We ran PBEsol on r2SCAN geometries on Al on Hf's site in amorphous Hf41Si11N48 (mean over sites) (remark: not checked against measurements; a learned potential made the glass; some hops differ from the host atom's; some hops end in hardly any well; sites were chosen for an easy hop of the host's atom) and found that its excess activation energy of vacancy-mediated hopping over Hf's own (hop barrier difference less vacancy binding) is -1.10 eV.